Simulation summary

amorphous GeSe2 network, reaction Ge-Se + HCl → Ge-Cl + H-Se of one molecule with one Ge-Se bond, in the reactant complex for cleavage of one typical Ge–Se bond (length 2.36 Å, Ge–Se–Ge angle 102°, Ge center bound to 4 Se, departing Se to 2 Ge)
functional: r²SCAN+rVV10
remark: a learned potential made the glass
Bader charge on Ge at the site of attack: 0.97 e
partial charge (Bader) on the leaving Se: -0.46 e
AIM charge on the chlorine atom from the reactant molecule: -0.44 e
atoms-in-molecules (AIM) net charge of the transferred hydrogen: 0.32 e